tetragonal Zr$_{6}$TiPd in I4/mmm was studied in DFT (r2SCAN), where its incompressibility equals 100 GPa.
monoclinic ScPd$_{4}$Sb in C2/m was studied in DFT (r2SCAN), where its enthalpy of formation equals -0.7 eV per atom.